Simulation summary

tetragonal Hg2SnSe4 in I-4, tetragonal, (110) surface plane, half a plane of Se termination above Hg and, on the other side, half a plane of Se termination above Se and HgSn by r²SCAN+rVV10 -> average surface energy of the two slab faces 0.46 J m⁻², height of occupied surface states above the valence-band maximum (VBM) 0.22 eV, mean direction-averaged surface stress (tensile positive) 0.2 N/m
cubic La21Mn8C12Bi7 in Fm-3m, cubic, (100) surface plane, La5Bi5 termination above 2 C and, on the other side, 2 C termination above 4 La by r²SCAN -> average surface energy of the two slab faces 0.82 J m⁻², mean direction-averaged surface stress (tensile positive) 1.0 N/m
CeErS3 in P21/m, (001) surface, ending in Ce over S and, on the other side, ending in S over Er by r²SCAN -> average surface energy of the two slab faces 0.67 J m⁻², mean direction-averaged surface stress (tensile positive) 0.7 N/m
monoclinic V12O29 in C2/m, monoclinic, (601) surface plane, O termination above VO (out of VO3), O (out of VO), half a plane of O, VO, 4 O (out of 7 O), V, half a plane of O, V (out of VO) and V and, on the other side, O (out of VO) termination above half a plane of O, VO, 3 O (out of 7 O), V, half a plane of O, V (out of VO), V, O, VO, O, 2 O (out of VO3), 2 O, VO3 and VO by r²SCAN -> average surface energy of the two slab faces 0.34 J m⁻², mean direction-averaged surface stress (tensile positive) 0.9 N/m
hexagonal Mn3Sn, (10-11) surface plane, 2 Mn termination above MnSn by r²SCAN -> average surface energy of the two slab faces 1.30 J m⁻², mean direction-averaged surface stress (tensile positive) 0.5 N/m
tetragonal LaAuAl3 in I4mm, tetragonal, (101) surface plane, La termination above Al and, on the other side, Al termination above Al and Au by r²SCAN -> average surface energy of the two slab faces 1.43 J m⁻², mean direction-averaged surface stress (tensile positive) 1.3 N/m
6H-Ba3YIr2O9, (10-11) surface plane, BaO termination above Ba2O6 and, on the other side, BaO termination above Y and Ba2O6 by r²SCAN -> average surface energy of the two slab faces 1.25 J m⁻², mean direction-averaged surface stress (tensile positive) 0.8 N/m
orthorhombic Cu2CdSnTe2Se2 in Fmm2, orthorhombic, (010) surface plane, CdSnSe2 termination above Cu2Te2 and, on the other side, Cu2Te2 termination above CdSnSe2 by r²SCAN+rVV10 -> average surface energy of the two slab faces 0.49 J m⁻², mean direction-averaged surface stress (tensile positive) 0.9 N/m
orthorhombic CaLaPdAu in Amm2, orthorhombic, (011) surface plane, Ca termination above Pd and, on the other side, La termination above Au by r²SCAN -> average surface energy of the two slab faces 0.98 J m⁻², mean direction-averaged surface stress (tensile positive) 1.1 N/m
hexagonal LaIr3B2 in P6/mmm, hexagonal, (10-10) surface plane, LaIr termination above B and, on the other side, B termination above 2 Ir by r²SCAN -> average surface energy of the two slab faces 2.24 J m⁻², mean direction-averaged surface stress (tensile positive) 1.8 N/m
cubic ordered Hf0.25Ti0.75N in Pm-3m, cubic, (210) surface plane, Ti2N2 termination above HfTiN2 and, on the other side, HfTiN2 termination above Ti2N2 by r²SCAN -> average surface energy of the two slab faces 2.23 J m⁻², mean direction-averaged surface stress (tensile positive) 1.8 N/m
rhombohedral Ti4SnS8 in R-3m, rhombohedral, (01-12) surface plane, 2 S termination above 2 Ti and, on the other side, 2 S termination above Ti2Sn by r²SCAN -> average surface energy of the two slab faces 0.35 J m⁻², mean direction-averaged surface stress (tensile positive) 0.4 N/m
orthorhombic RhCuGa2 in Cmme, orthorhombic, (001) surface plane, 2 Cu termination above Ga and, on the other side, Ga termination above Rh by r²SCAN -> average surface energy of the two slab faces 1.60 J m⁻², mean direction-averaged surface stress (tensile positive) 2.0 N/m
hexagonal SmCrGe3 in P63/mmc, hexagonal, (10-11) surface plane, 2 Ge termination above Cr and, on the other side, Ge termination above Sm by r²SCAN -> average surface energy of the two slab faces 1.04 J m⁻², mean direction-averaged surface stress (tensile positive) 1.1 N/m
tetragonal Sc2Rh5AlB2 in P4/mbm, tetragonal, (210) surface plane, Sc termination above 2 Rh (out of Rh3Al) and Sc and, on the other side, Sc termination above RhAl (out of Rh3Al) and Sc by r²SCAN -> average surface energy of the two slab faces 2.46 J m⁻², mean direction-averaged surface stress (tensile positive) 1.8 N/m
YRhSn in P-62m, (0001) surface, ending in Rh2Sn3 over Y3Rh and, on the other side, ending in Y3Rh over Rh2Sn3 by r²SCAN -> average surface energy of the two slab faces 1.53 J m⁻², mean direction-averaged surface stress (tensile positive) 1.1 N/m